DFT results

CsTl2I3 (P-3m1), on the lattice of CsK2I3 by PBEsol0 => theoretical energy band gap 3.85 eV
HfAuAl (P63/mmc) by PET-OMat-S (machine-learned potential) => mean atomic volume 18.1 Å3/atom